First-principles data

TASK run on Sn on Zn's site near the interface of amorphous Al2O3 on amorphous InGaZn4O7, 2.7 Å into the amorphous InGaZn4O7 from interface 2, at a site bonded to 4 O (remark: one site in one model; one charge is only metastable; the glass itself may hold the carrier; the same calculation in HSE06 missed its lab check) finished: transition level above valence band of amorphous InGaZn4O7 (+2/+1) = 2.31 eV
TASK run on interstitial indium near the interface between amorphous HfO2 and the underlying amorphous InGaZn4O7, 2.7 Å into the amorphous HfO2 from interface 1, bonded to 5 O at charge +3, bonded to 2 Hf + 3 O at charge +1 (remark: one site in one model; one charge is only metastable; not converged with the cell's size; the same calculation in HSE06 missed its lab check) finished: transition level above valence band of amorphous InGaZn4O7 (+3/+2) = 3.76 eV, transition level above valence band of amorphous InGaZn4O7 (+3/+1) = 2.87 eV